Simulation summary

| Compound | Symmetry | Case | Functional | Remark | Formation enthalpy [eV atom⁻¹] | experimental value |
|---|---|---|---|---|---|---|
| quartz-type GeO2 | - | - | PBE+D3(BJ) | doubtful: it includes the strain energy of another functional's geometry | -1.65 | formation enthalpy = -558.35 kJ/mol (hexagonal, 298 K) |
| Sb4P3I3 | - | 2D form | PET-MAD-S 1.6 (machine-learned potential) | - | -0.06 | - |
| rhombohedral Ga2AlInO6 | R3, No. 146 | - | SevenNet-0+D3(BJ) (machine-learned potential) | - | -2.14 | - |
| monoclinic Zr2TiSSe5 | Cm, No. 8 | - | PBE+D3(BJ) | - | -1.30 | - |